Calculated properties

With DFT (LDA), we obtain for a single layer of SnS-type GeS (at +4% biaxial strain, in a form with the cell's two metals shifted opposite ways, on the polar form's lattice) (remark: not checked against measurements) a relative energy (polar phase set to zero) of 123.45 meV per 4-atom cell.